Simulation summary

| Compound | Symmetry | Case | Functional | Remark | Effective mass of electrons [mₑ] |
|---|---|---|---|---|---|
| Ag₂K₄NbS₈V | F222, No. 22 | - | DFT-PBE | - | 3.74 |
| PtS₂ | P3̄m1, No. 164 | 2D slab, 4L | LDA (VWN) | - | 0.35 |
| MoSeTe | Cm, No. 8 | - | DFT (LDA) | doubtful | 0.53 |
| TaNbCl8 | C2 | - | DFT (LDA) | - | 2.08 |
| Cl₆Mg₂Zn | C2/m, No. 12 | 2D slab, layer number N = 1 | r2SCAN+D3(BJ) | - | 0.80 |
| δ-GaSe | P6₃mc, No. 186 | 2D slab, 3L | DFT (LDA) | - | 0.12 |
| ordered SnSe₀.₂₅S₀.₇₅ | Pm, No. 6 | - | DFT-PBE | - | 0.20 |
| BiK₃S₄ | Cmc2₁, No. 36 | - | DFT-PBE | - | 1.01 |
| AlGa₂O₁₂Tl₃Zn₃ | Cm, No. 8 | - | RPBE+U | - | 0.18 |
| ordered Cs₀.₇₅K₀.₂₅Br | Im3̄m, No. 229 | - | DFT-PBE | - | 0.37 |
| B4P3N | P63mc | - | PBE+D3(BJ) | - | 0.39 |
| C₄PdPtRb₄ | C2/m, No. 12 | - | DFT-PBE | doubtful | 0.38 |
| ordered Sb₂Se₀.₅Te₂.₅ | Cm, No. 8 | - | DFT-PBE | doubtful: the gap is so narrow that the bands may be inverted | 0.14 |
| Hf₂NiPtSn₂ | R3m, No. 160 | - | DFT (r2SCAN) | - | 0.80 |
| BaCaPb2Ti4O12 | Amm2 | - | DFT-PBE | doubtful | 0.93 |
| AlIn₃N₈Sc₄ | Cm, No. 8 | - | DFT-PBEsol | doubtful | 0.46 |
| Be₃O₄Zn | Amm2, No. 38 | - | DFT-PBE | - | 0.45 |
| AlInO₃ | R3c, No. 161 | - | DFT-PBEsol | - | 0.29 |
| AlGa₄P₄Sb | Cm, No. 8 | - | DFT-PBE | doubtful | 0.10 |
| BiNa₂O₆Sb | R3, No. 146 | - | mBJ | - | 0.78 |
| Co4Sb3AsS4 | R3 | - | DFT-PBEsol | doubtful | 0.63 |
| MoSe₂Te₂W | Pm, No. 6 | - | r2SCAN+D3(BJ) | - | 0.54 |
| CsF₂K₃O₆P₂ | Pmn2₁, No. 31 | - | DFT (r2SCAN) | - | 0.51 |
| CuNa₃O₂ | R3̄c, No. 167 | - | DFT-PBE | - | 0.84 |